DFT results

| compound | system | theory | remark | result |
|---|---|---|---|---|
| reaction Ru(EtCp)(dmpd)* → Ru(EtCp)* + dmpd* on Ru(0001) precovered with 1.3 (EtCp) per nm² | 1.59 nm² cell, dmpd: 2,4-dimethylpentadienyl | RPBE//rev-vdW-DF2 | only an estimate, as no saddle converged | transition-state energy referenced to the vapour-phase reactant 3.51 eV |
| isolated neutral Rh–Ir atom pair | putative electronic ground state | scalar-relativistic r2SCAN | - | highest occupied molecular orbital (HOMO) energy at r = 0.4 Å -4.66 eV; highest occupied molecular orbital (HOMO) energy at r = 0.45 Å -4.17 eV; highest occupied molecular orbital (HOMO) energy at r = 0.5 Å -3.84 eV; highest occupied molecular orbital (HOMO) energy at r = 0.6 Å -4.29 eV; highest occupied molecular orbital (HOMO) energy at r = 0.7 Å -4.49 eV; highest occupied molecular orbital (HOMO) energy at r = 0.8 Å -4.22 eV |
| amorphous InGaZnO4 (cooled at 3 K/ps) | O atom (bonded to 3 In and 1 Ga; 3.90 Å from the defect) at interstitial H (charge -1; as a hydroxyl; nearest metals Ga at 2.4 Å, In at 2.5 Å, In at 2.8 Å, In at 3.2 Å and Zn at 3.3 Å) | r2SCAN | such values missed their lab check; a learned potential made the glass; it may ionize in a larger cell; metals trap two of the electrons, and in HSE06 such forms are almost never as stable as charge +1; includes a lasting rearrangement of the glass | ¹⁷O NMR quadrupolar coupling parameter C_Q 2.79 MHz; EFG asymmetry parameter η 0.41 |
| β-gallia | $\mathrm{O_{i}}$-$\mathrm{O_{i}}$ pair, charge -1, spin 1/2, about Ci symmetry, nucleus: O with 3 Ga at 1.84 to 1.96 Å, 2.52 Å from the atom with the most spin, mean of 2 alike | r2SCAN on HSE06 geometries | this charge is never the stable one; in a test radical the isotropic part was over 25% off the all-electron value | a$_{iso}$(¹⁷O) -10.2 MHz; A$_{dip}$(¹⁷O) (A∥ = A$_{iso}$ + 2A_dip) -3.76 MHz |
| Si–Si bond scission in SiH(GeH$_{3}$)(SiH$_{3}$)-SiH$_{3}$ (SiGe cluster model) by aqueous F⁻ | 3 extra explicit H2O, [etchant] = 1 M, associative pathway | PBE0-D3(BJ)/SMD//B3LYP-D4 | this method missed its lab check; no saddle was found, so a constrained structure stands in for it | G$_{rel}$ of the second TS (Si–Si bond rupture, 25 °C, zero at the isolated reactants) 115.8 kJ/mol |
| the aqueous cleavage of the Si-O bond of Si(CH3)3-OSi(OH)3 (a cluster model of a silylated oxide or low-k film) by HF2⁻ | 3 further explicit waters, etchant at 1 mol/L, associative path | ωB97M-V/SMD//B3LYP-D4 | this method missed its lab check | E$_{elec}$(RC) rel. to isolated reactants -55.6 kJ/mol; E$_{elec}$ rel. to isolated reactants (TS1, Si-F formation, 2 × H transfer) 12.0 kJ/mol; E$_{elec}$ rel. to isolated reactants (INT, adduct) 13.7 kJ/mol; electronic energy of TS2 (Si-O bond cleavage and H transfer) relative to the separated reactants 9.0 kJ/mol; ΔE$_{elec}$ of the product complex vs. separated reactants -53.5 kJ/mol |
| Si(100)-(2×1):H,OH with one of each on every dimer and all OH along the same edge of the row | C atom (in a molecule with no bond to the surface; bonded to 2 H, O and C) of intact adsorbed EtOH, adsorbate coverage of 0.85 per nm² | HSE06 ΔSCF on r2SCAN+rVV10 geometries | not checked against measurements | core-level C 1s binding-energy shift (relative to C bonded to 2 H, O and C in gaseous EtOH) -1.47 eV |
| the reaction SiH* → H* + Si* on Si/Ti-terminated C54-TiSi2(131) (axes a < b < c) | - | harmonic transition-state theory on optB88-vdW//rev-vdW-DF2 | the same calculation in rev-vdW-DF2 missed its lab check on barriers | 200 °C forward rate constant, log10(k/s⁻¹) 11.2; 300 °C forward rate constant, log10(k/s⁻¹) 11.6; 400 °C forward rate constant, log10(k/s⁻¹) 11.8; log10 k$_{b}$ (s⁻¹ per site, unit coverages) at 300 °C 11.1 |